DFT results

When Ge₅Si₂C₃ (space group Cm) (under 8 GPa pressure) is calculated with LAK, the density of states within about 0.2 eV of the Fermi energy is 0.208 states/eV per atom. When IrPtGeSi (space group Pm) (+3.6% biaxial strain in the (001) plane) is calculated with PW91, the density of states within about 0.2 eV of the Fermi energy is 0.194 states/eV per atom. We ran PBEsol on WTaSe2Te2 (space group P-6m2) and found that its density of states within about 0.2 eV of the Fermi energy is 0.524 states/eV per atom. When cobalt monoselenide (space group P6₃/mmc) (+1.5% [0001] uniaxial strain) is calculated with PBE+rVV10L, the density of states within about 0.2 eV of the Fermi energy is 0.931 states/eV per atom. In the lab, Ta (Im-3m) shows a shear modulus of 69.2 GPa (bcc, polycrystal, 298 K), a Young's modulus of 188 GPa (bcc), a C11 of 260.9 GPa (single crystal, 300 K, adiabatic) and a C12 of 161 GPa (single crystal, 300 K). We ran revPBE on body-centered cubic elemental tantalum and found that its density of states within about 0.2 eV of the Fermi energy is 1.357 states/eV per atom, its mean carrier speed at the Fermi energy is 5.823 10⁵ m/s, its G_Hill is 63.90 GPa, its Hill-averaged Young's modulus is 172.9 GPa, its elastic stiffness c11 is 264.4 GPa and its elastic stiffness c12 is 162.6 GPa. When β-nickel monoaluminide (uniaxial ε_[111] = +2%, ε⊥ = 0) is calculated with PBE, the density of states within about 0.2 eV of the Fermi energy is 0.430 states/eV per atom, the mean carrier speed at the Fermi energy is 7.181 10⁵ m/s, the energy relative to the unstrained structure is 4.365 meV/atom and the uniaxial stress (+ tensile, − compressive) is 5.694 GPa. We ran LDA on TiTaCSi (space group R3m) (under 1.5 GPa pressure) and found that its density of states within about 0.2 eV of the Fermi energy is 0.587 states/eV per atom and its mean carrier speed at the Fermi energy is 4.356 10⁵ m/s. We ran PBE on TaMoTe₄ (space group P6̄m2) and found that its density of states within about 0.2 eV of the Fermi energy is 0.543 states/eV per atom.